formula; symmetry; system; method; result; experiment
Ca3CoGaO6; R-3c; -; r2SCAN; "D_calc 4.67 g/cm³; cohesive energy of the solid 5.37 eV per atom"; -
As1 I1 La4 O4; P4/mmm, no. 123; -; r2SCAN+rVV10; "D_calc 6.23 g/cm³; decomposition energy ΔE_d (compound minus competing phases) 25 meV per atom; cohesive energy of the solid 6.42 eV per atom"; -
Be1 La1 Si3; I4mm, no. 107; -; r2SCAN; "D_calc 4.41 g/cm³; decomposition energy ΔE_d (compound minus competing phases) 192 meV per atom; cohesive energy of the solid 4.60 eV per atom; total density of states (TDOS) at E_F 0.35 per eV per atom"; -
ZrCuP; Pnma; -; PBEsol; "D_calc 7.09 g/cm³; total density of states (TDOS) at E_F 0.21 per eV per atom"; -
Lu1 Te2 Tl1; R-3m, no. 166; -; r2SCAN+rVV10; "D_calc 6.92 g/cm³; decomposition energy ΔE_d (compound minus competing phases) 289 meV per atom; cohesive energy of the solid 3.83 eV per atom; total density of states (TDOS) at E_F 0.44 per eV per atom"; density 7.73 g/cm³ (α-NaFeO2 type, X-ray density)
chromium(VI) oxide (CrO3); Ama2, no. 40; -; r2SCAN; "D_calc 2.82 g/cm³; decomposition energy ΔE_d (compound minus competing phases) 38 meV per atom; cohesive energy of the solid 4.64 eV per atom"; density 2.81 g/cm³ (orthorhombic), cohesive energy 4.4911 eV per atom (rhombic, 0 K)
MgCd2MoO6; R3; -; r2SCAN; "D_calc 5.99 g/cm³; cohesive energy of the solid 4.58 eV per atom"; -
Cs2LiTlF6; C2/m; -; r2SCAN; "D_calc 5.46 g/cm³; decomposition energy ΔE_d (compound minus competing phases) 13 meV per atom; cohesive energy of the solid 3.71 eV per atom"; -
K1 Na2; P6_3/mmc, no. 194; -; r2SCAN; "D_calc 0.95 g/cm³; decomposition energy ΔE_d (compound minus competing phases) -3 meV per atom; cohesive energy of the solid 1.00 eV per atom; total density of states (TDOS) at E_F 0.56 per eV per atom"; -
Ag1 P2 S6 Sb1; R-3, no. 148; -; r2SCAN; "D_calc 3.37 g/cm³; decomposition energy ΔE_d (compound minus competing phases) 5 meV per atom; cohesive energy of the solid 3.28 eV per atom"; -
Ra8TiSn3O16; Immm; no spin; r2SCAN; "D_calc 8.54 g/cm³; cohesive energy of the solid 5.21 eV per atom"; -
half-Heusler LiCdAs; F-43m; -; r2SCAN+rVV10; "D_calc 5.29 g/cm³; decomposition energy ΔE_d (compound minus competing phases) -74 meV per atom; cohesive energy of the solid 2.58 eV per atom"; -
Be1 O7 Si2 Zn2; P-42_1m, no. 113; -; r2SCAN; "D_calc 4.07 g/cm³; cohesive energy of the solid 5.40 eV per atom"; -
Mo1 Po2 Te2; P-6m2, no. 187; -; r2SCAN+rVV10; "D_calc 8.62 g/cm³; decomposition energy ΔE_d (compound minus competing phases) 129 meV per atom; cohesive energy of the solid 3.24 eV per atom; total density of states (TDOS) at E_F 0.52 per eV per atom"; -
As1 K1 S2; C2/c, no. 15; -; rev-vdW-DF2; "D_calc 2.67 g/cm³; decomposition energy ΔE_d (compound minus competing phases) 17 meV per atom"; -
Be1 Pt2; I4/mmm, no. 139; -; PBEsol; "D_calc 17.70 g/cm³; total density of states (TDOS) at E_F 0.36 per eV per atom"; -
Bi1 Ge1 Te1; P4/nmm, no. 129; -; r2SCAN; "D_calc 7.65 g/cm³; decomposition energy ΔE_d (compound minus competing phases) 242 meV per atom; cohesive energy of the solid 2.72 eV per atom; total density of states (TDOS) at E_F 0.38 per eV per atom"; -
Ca3 Ge1 Te4; R3m, no. 160; -; r2SCAN+rVV10; "D_calc 4.64 g/cm³; decomposition energy ΔE_d (compound minus competing phases) 26 meV per atom; cohesive energy of the solid 4.03 eV per atom"; -
Cr1 Li2 P2; P6_3/mmc, no. 194; -; r2SCAN; "D_calc 2.90 g/cm³; decomposition energy ΔE_d (compound minus competing phases) 225 meV per atom; cohesive energy of the solid 3.13 eV per atom; total density of states (TDOS) at E_F 0.24 per eV per atom"; -
Cl10 N1 Rb3 Ta2; I4/mmm, no. 139; -; r2SCAN+rVV10; "D_calc 3.65 g/cm³; decomposition energy ΔE_d (compound minus competing phases) -32 meV per atom; cohesive energy of the solid 4.26 eV per atom"; -
Ag1 Cd1 Sb1; F-43m, no. 216; -; r2SCAN+rVV10; "D_calc 7.98 g/cm³; decomposition energy ΔE_d (compound minus competing phases) 70 meV per atom; cohesive energy of the solid 2.42 eV per atom; total density of states (TDOS) at E_F 0.28 per eV per atom"; -
Cu2 Ni1 Pd1 Sr4; P-6m2, no. 187; -; r2SCAN; "D_calc 4.28 g/cm³; decomposition energy ΔE_d (compound minus competing phases) 27 meV per atom; cohesive energy of the solid 3.15 eV per atom; total density of states (TDOS) at E_F 0.71 per eV per atom"; -
Cu2 K1 S4; P-4m2, no. 115; -; r2SCAN; "D_calc 2.78 g/cm³; decomposition energy ΔE_d (compound minus competing phases) 184 meV per atom; cohesive energy of the solid 3.26 eV per atom; total density of states (TDOS) at E_F 0.51 per eV per atom"; -
Na1 P2 Sn2; R-3m, no. 166; -; r2SCAN; "D_calc 4.44 g/cm³; decomposition energy ΔE_d (compound minus competing phases) -17 meV per atom; total density of states (TDOS) at E_F 0.26 per eV per atom"; -